rev-vdW-DF2//r2SCAN+rVV10 gives Cl-covered Ir(100) at a coverage of 6.8 Cl atoms/nm², starting from the clean surface (1.18 nm² cell) (remark: r2SCAN+rVV10 missed its lab check on level shifts) an electron work function of 5.49 eV and a ΔΦ relative to the unmodified surface of -0.32 eV.